When a (112̄0) slab of Cu1 Ga1 Mn1 in P6̄m2, No. 187 (8.1 Å film) is calculated with HSE (remark: doubtful), the work function is 4.53 eV.
When Bi substituting for Sn (Bi_Sn) (site 1 of 2) in a sheet of Se4 Sn3 (1 in 12) is calculated with r²SCAN (remark: doubtful: the cells may differ in a second way, such as a distortion that only some of them made, so their differences needn't come from the stated change), the work function is 5.20 eV.
When a (112̄0) slab of Be6 Ni1 Zn1 in R3̄m, No. 166 (9.2 Å film) is calculated with HSE, the work function is 5.10 eV.
When a (110) slab of Ga5 Pt1 Rh4 in P4/mmm, No. 123 (6.2 Å film) is calculated with HSE, the work function is 4.75 eV.